{"compound": "ordered WSe1.75Te0.25", "space_group": "P3m1, no. 156", "system": "under biaxial strain of +3% in the (0001) plane, other dimensions fixed", "method": "GFN1-xTB (tight binding)", "hole effective mass (harmonic mean over directions) [mₑ]": 0.683, "strain energy [meV atom⁻¹]": 20.04, "direction-averaged in-plane stress σip (positive for tension) [GPa]": 5.325}
{"compound": "ClFGe", "space_group": "P4/nmm, no. 129", "method": "GLLB-SC", "hole effective mass (harmonic mean over directions) [mₑ]": 0.868}
{"compound": "CuO2Rb3", "space_group": "R-3c, no. 167", "method": "GGA-PBE", "remark": "doubtful", "hole effective mass (harmonic mean over directions) [mₑ]": 5.958}
{"compound": "O9Pb3Sn2Zr", "space_group": "Amm2, no. 38", "method": "SCAN", "hole effective mass (harmonic mean over directions) [mₑ]": 1.004}
{"compound": "norsethite BaC2MgO6", "space_group": "R-3c, no. 167", "system": "4 GPa", "method": "GGA-PBEsol", "hole effective mass (harmonic mean over directions) [mₑ]": 3.012}
{"compound": "F3O4PSn3", "space_group": "R3, no. 146", "system": "+1.6% strain applied along the [1-100] axis", "method": "GGA-PBE", "remark": "doubtful", "hole effective mass (harmonic mean over directions) [mₑ]": 4.021}
{"compound": "PbTi2SnO6", "space_group": "P4/mmm", "system": "at 1.5 GPa", "method": "PBE+U", "hole effective mass (harmonic mean over directions) [mₑ]": 0.398}
{"compound": "ordered Sn0.25Si0.75S2", "space_group": "C2, no. 5", "system": "strained +5.4% in shear between [010] and [001]", "method": "revPBE+D3(BJ)", "remark": "doubtful: it relaxed to a cell whose proportions differ from the given one's by over 8%", "hole effective mass (harmonic mean over directions) [mₑ]": 0.649, "strain energy [meV atom⁻¹]": 7.626, "shear stress τ [GPa]": 2.079}
{"compound": "BiLaO6Sc2", "space_group": "P-3m1, no. 164", "method": "AM05", "hole effective mass (harmonic mean over directions) [mₑ]": 1.525}
{"compound": "willemite-II N4Si3", "space_group": "I-43d, no. 220", "system": "(110)-plane biaxial strain: -3%", "method": "GLLB-SC", "remark": "doubtful", "hole effective mass (harmonic mean over directions) [mₑ]": 1.234}
{"compound": "AuAlCl4", "space_group": "C2/m", "system": "at 2 GPa", "method": "GLLB-SC", "hole effective mass (harmonic mean over directions) [mₑ]": 2.436}
{"compound": "GeO4Zr", "space_group": "Cmmm, no. 65", "method": "LDA", "hole effective mass (harmonic mean over directions) [mₑ]": 1.655, "G_VRH [GPa]": 114.5, "Hill-averaged Young's modulus [GPa]": 296.1, "polycrystalline Poisson's ratio ν (Hill average)": 0.293, "longitudinal wave velocity of the polycrystalline aggregate [km/s]": 8.196}
{"compound": "CuAlI4", "system": "sheet, -0.5% biaxial strain in its plane", "method": "PBE+D3(BJ)", "remark": "doubtful", "hole effective mass (harmonic mean over directions) [mₑ]": 0.804}
{"compound": "orthorhombic CaF2", "system": "-3% strain applied along the [010] axis", "method": "GGA-PBEsol", "hole effective mass (harmonic mean over directions) [mₑ]": 2.147, "strain energy [meV atom⁻¹]": 3.883, "uniaxial stress (tension positive) [GPa]": -3.059}
{"compound": "O6PbSn2Sr", "space_group": "I-42m, no. 121", "method": "vdW-DF2", "hole effective mass (harmonic mean over directions) [mₑ]": 1.504}
{"compound": "CdO2Sn", "space_group": "Imma, no. 74", "method": "PBE+D3(BJ)", "remark": "doubtful", "hole effective mass (harmonic mean over directions) [mₑ]": 0.439}
{"compound": "MgZn5O6", "space_group": "R3", "system": "+1% biaxial strain in the (0001) plane", "method": "GGA-PBE", "hole effective mass (harmonic mean over directions) [mₑ]": 0.608}
{"compound": "Al2LaO6Y", "space_group": "R3, no. 146", "system": "using the YLuAl2O6 cell parameters", "method": "GGA-PBEsol", "hole effective mass (harmonic mean over directions) [mₑ]": 1.895}
{"compound": "AgLi5O2S", "space_group": "P4/mmm, no. 123", "system": "-0.75% strain applied along the [100] axis", "method": "GGA-PBE", "hole effective mass (harmonic mean over directions) [mₑ]": 1.149}
{"compound": "HfSi5C6", "space_group": "P3m1", "method": "LDA", "hole effective mass (harmonic mean over directions) [mₑ]": 0.794}
{"compound": "rutile O2Ti", "space_group": "P42/mnm, no. 136", "system": "strained +1.5% in shear between [100] and [001]", "experiment": "unstrained O2Ti (anatase, I41/amd): hole mass 0.8 m_e (298 K)", "method": "PW91", "hole effective mass (harmonic mean over directions) [mₑ]": 3.256}
{"compound": "F4H4NSc", "space_group": "I4/mcm, no. 140", "method": "GLLB-SC", "remark": "doubtful", "hole effective mass (harmonic mean over directions) [mₑ]": 2.001}
{"compound": "Li2O6TiW", "space_group": "P4/m, no. 83", "method": "GGA-PBEsol", "remark": "doubtful", "hole effective mass (harmonic mean over directions) [mₑ]": 1.838}
{"compound": "ordered AlP0.6As0.4", "space_group": "R3m, no. 160", "method": "GGA-PBE", "hole effective mass (harmonic mean over directions) [mₑ]": 0.301}